DFT results

Compound	Symmetry	Case	Functional	Result	experiment
rutile-type CaBr2	P42/mnm	-	PBE+D3(BJ)	energy difference ΔE with respect to the Pnnm phase 7.76 meV per atom	-
CdMg2Se8Sn5	Pm	-	rev-vdW-DF2	mean atomic volume 27.7 Å³ per atom	-
alpha-ThSi2-type strontium disilicide	-	(001) biaxial strain, ε = +0.75%	LDA (VWN)	calculated bandgap 0.00 eV	unstrained SrSi2 (SrSi2 type, P4332): band gap = 0.04 eV (thermal gap from carrier density at 180-300 K, Hall carrier density)
CoGa5Lu	P4/mmm	uniaxial [001] strain of -2%	DFT-PBE	strain averaged over the two transverse directions 0.569 %	-
C2N3Nb3Ta2	Amm2	(001) biaxial strain, ε = -1%	DFT (LDA)	average DOS within approximately ±0.2 eV of the Fermi level 0.462 states/eV per atom; total energy per atom referenced to zero strain 5.108 meV per atom; mean in-plane stress σ∥ (positive = tensile) -7.795 GPa	-
InN4YZr2	Cmmm	-	DFT-r2SCAN	calculated bandgap 0.00 eV	-
ScCdInO4	R3m	-2% biaxial strain in the (11-20) plane	DFT-PBEsol	CBM effective mass 0.28 m_e	-
ordered Ta0.5Nb0.5N	Imm2	-	PET-MAD-S 1.6 (machine-learned potential)	ΔEf -1.37 eV per atom	-
CdGaInSe4	I-4	-	DFT-PBE	calculated bandgap 1.11 eV	-
TiO2	P42/nmc	-	revTPSS	calculated smallest direct gap 2.666 eV	TiO2 (anatase, I41/amd): smallest direct gap = 3.5 eV
Mn3Cu3HgAl5	P4mm	-	MACE-MPA-0 (machine-learned potential)	mean atomic volume 13.7 Å³ per atom	-
Mg3SeTe2	P3m1	-	DFT-PBEsol	mean atomic volume 30.8 Å³ per atom	-